Computed values

Within HSE06, a Fe atom occupying a Ga lattice site (Fe_Ga) in beta-Ga₂O₃ (charge -1, spin 2, on the Ga site with 6 O at a mean 2.00 Å, about Cs symmetry, nucleus: Ga with 6 O at 1.95 to 2.10 Å, 3.11 Å from the atom with the most spin, mean of 2 alike) is found to have an e²qQ/h for ⁶⁹Ga of 13.5 MHz, an asymmetry parameter η of 0.32, a spin density integrated over the atom's Voronoi cell of 0.001 electrons and a local s-channel spin population (PAW-sphere projection) of 0.001 electrons.
Within HSE06, Tc on Ga's site in wurtzite GaN (space group P63mc) (charge +2, spin 1, about C3v symmetry, nucleus: Ga with 4 N at 1.94 to 1.96 Å, 5.53 Å from the atom with the most spin, mean of 3 alike) is found to have an e²qQ/h for ⁶⁹Ga of 5.90 MHz, an asymmetry parameter η of 0.66 and a spin density integrated over the atom's Voronoi cell of 0.000 electrons.